Simulation summary

In$_{3}$Co$_{3}$Ir$_{3}$HfLu$_{2}$ (space group Imm2); HSE06 hybrid DFT (remark: not the ground state); computed band gap: 0.00 eV
InBiTa2O8 (space group P-1); vdW-DF3-opt2; computed band gap: 3.14 eV
HfCaN$_{2}$ (space group R$\bar{3}$m); HSE06 hybrid DFT; computed band gap: 0.00 eV
BiPO2F6 (space group P-1), on the lattice of SbPO2F6; HSE06+D3(BJ); computed band gap: 4.68 eV
SnTi$_{3}$ (space group Pm$\bar{3}$m), uniaxially strained by -0.5% along [111]; HSEsol; computed band gap: 0.00 eV
V$_{3}$S$_{2}$ (space group I4/mmm); HSEsol; computed band gap: 0.00 eV
Au$_{3}$Sr$_{2}$Ge (space group R$\bar{3}$m), biaxial ε$_{∥}$ = -0.75%, (0001) plane; SCAN; computed band gap: 0.00 eV
AlCaSbO (space group P6$_{3}$mc); N12-SX; computed band gap: 1.95 eV
Cu$_{3}$AgIr (space group Cm), biaxial ε$_{∥}$ = +1.2%, (001) plane; HSE12s; computed band gap: 0.00 eV
ordered CsBr$_{0.75}$I$_{0.25}$ (space group Cmmm); LC-ωPBE; computed band gap: 9.94 eV
Sc$_{2}$Sr$_{3}$O$_{5}$S (space group P4/mmm), biaxial ε$_{∥}$ = +1.5%, (001) plane; HSE06 hybrid DFT; computed band gap: 4.62 eV
orthorhombic indium vanadate, +0.75% [010]/[001] shear strain; GW (G0W0 from r2SCAN); computed band gap: 5.38 eV
PdPtMg$_{2}$ (space group I4/mmm); HSE06 hybrid DFT; computed band gap: 0.00 eV
MnP-type nickel germanide, biaxial ε$_{∥}$ = -3%, (001) plane; GGA-PBEsol; computed band gap: 0.00 eV
SnKH (space group P2$_{1}$/m); HISS+SOC; computed band gap: 0.99 eV
ordered Mg$_{0.5}$Cd$_{0.5}$S (space group R$\bar{3}$m); r2SCAN meta-GGA; computed band gap: 1.65 eV
LiAgRuH6 (space group P-6m2); HSEsol+SOC; computed band gap: 0.00 eV
PbAs$_{2}$Te$_{4}$ (space group R$\bar{3}$m); DFT-LDA (remark: doubtful: the gap is so narrow that the bands may be crossed or inverted); computed band gap: 0.13 eV
In2GaAlP4 (space group P3m1); HSE06 hybrid DFT; computed band gap: 1.55 eV; vs experiment: Al0.25Ga0.25In0.5P (alloy, F-43m): band gap 2.25 eV (disordered alloy, at direct-indirect crossover composition)
body-centered cubic vanadium, initial symmetry R$\bar{3}$m; r2SCAN meta-GGA; computed band gap: 0.00 eV; vs experiment: band gap 0 eV (a metal, no gap)
LN-type zinc metastannate, uniaxial ε_[0001] = +2.25%, ε$_{⊥}$ = 0; HSE06 hybrid DFT; computed band gap: 2.93 eV; vs experiment: unstrained ZnSnO3 (R3c): band gap 3.4 eV
ordered Zn$_{0.5}$Hg$_{0.5}$Se (space group Cm), uniaxial ε_[001] = +2%, ε$_{⊥}$ = 0; GGA-PBEsol; computed band gap: 0.00 eV
AcCsF$_{4}$ (space group P4/mmm), uniaxially strained by +1% along [001]; rSCAN; computed band gap: 6.66 eV
CdFr$_{2}$Te$_{2}$ (space group Ibam), lattice fixed to that of Fr$_{2}$ZnTe$_{2}$; HSE06 hybrid DFT; computed band gap: 2.48 eV